compound, space group, case, theory, result
Be7B, Fm-3m, -, PBEsol, bulk modulus 133 GPa
Re6OsIr, Pmm2, -, r2SCAN, volume 14 Å³ per atom
Ba2Pb3O8, C2/m, temperature: 300, "derived from AMSET without the carriers' screening of phonons (r2SCAN's bands fitted to HSE06's, with spin-orbit coupling), and from the phonons' Boltzmann equation (r2SCAN)", peak figure of merit with electrons at 900 K for the lattice scaled from 300 K 0.12
Zr2TlC, R-3m, -, r2SCAN, energy of formation -0.7 eV per atom
Sc7ZrO4, R3m, -, r2SCAN, phonon-limited resistivity at 300 K along the best direction in r2SCAN 110.40 μΩ cm; ratio of the highest to the lowest resistivity by direction in r2SCAN 2.56; phonon-limited resistivity at 77 K by Ziman's formula in r2SCAN 15.32 μΩ cm; rise of the phonon-limited resistivity with temperature at 300 K in r2SCAN 0.393 % per K; Drude lifetime of the electrons at 300 K in r2SCAN 11.1 fs; plasma energy in r2SCAN 1.78 eV
HfZrBr8, C2, -, HSE06, calculated least direct gap 3.54 eV; calculated band gap with spin-orbit coupling 3.26 eV
SbTe5, P-3m1, -, r2SCAN+rVV10, volume 32 Å³ per atom
LaGaN2, Pbca, -, "G0W0 from r2SCAN, before the exciton", "calculated band gap by G0W0, before the exciton 3.22 eV"
BiInS2, C2/m, -, r2SCAN+rVV10, volume 26 Å³ per atom
NaCa2C6S2, R3m, -, PBEsol, density 2.37 g/cm³; energy above competing phases 36 meV/atom; states at Fermi level 0.15 per eV per atom
LiCuO2, C2/m, temperature: 300, "Boltzmann equation in PET-MAD, on a structure that the potential relaxed and DFT didn't", share of the lattice thermal conductivity that is tunnelling between modes at 300 K by the Boltzmann equation in a learned potential 2.51 %; share of the heat-carrying phonons' scattering that is by four-phonon collisions at 300 K by the Boltzmann equation in a learned potential 15.3 %; free path beyond which half of the heat is carried at 300 K by the Boltzmann equation in a learned potential 12.6 nm; lattice thermal conductivity along a at 300 K by the Boltzmann equation in a learned potential 4.42 W/(m K); lattice thermal conductivity along b at 300 K by the Boltzmann equation in a learned potential 29.84 W/(m K); lattice thermal conductivity along c at 300 K by the Boltzmann equation in a learned potential 5.11 W/(m K)
CaTaNbO4, Pmc21, -, r2SCAN, volume 13 Å³ per atom
GaGeSe, R-3m, -, HSE06, calculated band gap 1.0 eV
ZnGe2Cl6, P-31m, -, r2SCAN, energy of formation -1.0 eV per atom
AuBe2, P6_3/mmc, -, r2SCAN, volume 11 Å³ per atom
LuTa2N2, P-3m1, -, r2SCAN, density 14.33 g/cm³; energy above competing phases 139 meV/atom; cohesive energy 7.27 eV/atom; states at Fermi level 0.53 per eV per atom